We ran revPBE on SnSi3O8 (space group R3m) and found that its hole mass (harmonic mean over directions) is 2.035 m_e.

We ran r2SCAN+D3(BJ) on LaAgTa2O7 (space group I-4m2) ([110] axis strained by -3%, remaining dimensions unchanged) (remark: doubtful) and found that its hole mass (harmonic mean over directions) is 3.592 m_e.

We ran DFT (PBEsol) on Sc2GaAl2P5 (space group Imm2) and found that its hole mass (harmonic mean over directions) is 0.506 m_e.

We ran rSCAN on LiCaHSiO4 (space group P2_1) and found that its hole mass (harmonic mean over directions) is 1.614 m_e.

When SrHfCO (space group P3m1) is calculated with DFT (PBEsol), the hole mass (harmonic mean over directions) is 1.356 m_e.

We ran r2SCAN+rVV10 on InB2N3 (space group Cmcm) and found that its hole mass (harmonic mean over directions) is 0.632 m_e.

When InGa4AlP6 (space group Cm) is calculated with DFT (PBE), the hole mass (harmonic mean over directions) is 0.261 m_e.

We ran PBEsol+D3 on SnGeSi2O8 (space group Immm) and found that its hole mass (harmonic mean over directions) is 1.325 m_e.

When Pb3HfZr2O9 (space group Cmmm) is calculated with DFT (PBE) (remark: doubtful), the hole mass (harmonic mean over directions) is 0.518 m_e.

When MoWSSe3 (space group P3m1) (-3% strain applied along the [0001] axis) is calculated with rev-vdW-DF2, the hole mass (harmonic mean over directions) is 0.775 m_e, the energy relative to the unstrained cell is 3.653 meV/atom and the uniaxial stress, positive in tension is -1.968 GPa.

When Ga4Te2SeS (space group P3m1) is calculated with PBEsol+D3(BJ) (remark: doubtful: the gap is so narrow that the bands may be inverted), the hole mass (harmonic mean over directions) is 0.211 m_e.

When Li2VNbO6 (space group R3) is calculated with DFT (PBEsol), the hole mass (harmonic mean over directions) is 2.333 m_e.